crystal  space group  case  functional  remark  result
InGaZnO4  P2/m  interstitial F, Ga and Zn ordered in rows, charge +2, spin 3/2, about Cs symmetry, nucleus: In with 6 O at 2.14 to 2.25 Å, 6.61 Å from the atom with the most spin, mean of 2 alike  r²SCAN on HSE06 geometries  -  net spin on the atom (in its Voronoi cell) -0.001 electrons
α-quartz SiO2  P3221  C on Si's site next to interstitial H, charge +1, C1 symmetry, local vibrational mode: the 3rd highest of 6  RPBE at r²SCAN's lattice  its lab check passed, but had no case like this  harmonic wavenumber 1450 cm-1